DFT results

HSE06 + SOC run on monoclinic BiAg2LaS4 (P2/m), negative charge carriers (e⁻) finished: Seebeck coefficient at 900 K (doping 1e+18 per cm³) = -584 μV/K, Seebeck coefficient at 900 K (doping 1e+19 per cm³) = -419 μV/K, Seebeck coefficient at 900 K (doping 1e+20 per cm³) = -229 μV/K, Seebeck coefficient at 900 K (doping 1e+21 per cm³) = -72 μV/K
r²SCAN+rVV10 run on monoclinic Al2SeS2 (C2/m), at 300 K finished: frequency below which heat is carried (50%) = 83 cm-1, frequency below which heat is carried (90%) = 190 cm-1
r²SCAN+rVV10 run on PuBi (Fm-3m) finished: nearest neighbours (Pu–Bi) = 3.23 Å
DFT-r2SCAN run on hexagonal InRhTm (P-62m) (remark: has imaginary modes; without LO-TO splitting) finished: highest zone-center phonon = 189 cm⁻¹
r²SCAN+rVV10 run on Ga2TeSe4 (I4/m) finished: mean phonon frequency (Ga) = 174 cm-1, mean phonon frequency (Te) = 94 cm-1, mean phonon frequency (Se) = 147 cm-1
r²SCAN+rVV10 run on monoclinic SnCa5Te6 (C2/m), at 300 K finished: cubic forces at classical thermal displacements percent of harmonic = 22, four phonon percent of heat carrying phonons scattering = 12
r²SCAN+U and HSE06 run on tetragonal FeLi6Cl8 (I4/mmm) finished: static dielectric constant = 10.7
DFT-r2SCAN run on orthorhombic Ru2Si (Pnma) finished: rms displacement along one axis at 298 K (Ru) = 0.059 Å, rms displacement along one axis at 298 K (Si) = 0.073 Å